Calculated properties

MACE-MPA-0 (machine-learned potential) run on Zr3YN4 in No. 65 finished: E_f = -1.75 eV atom⁻¹
r2SCAN run on Al3BAs4 in R3m finished: E_f = -0.33 eV atom⁻¹
TPSS run on BaTa2O6 in P-31m finished: E_f = -3.02 eV atom⁻¹
SOGGA run on YBa2O3F in No. 129 finished: E_f = -3.23 eV atom⁻¹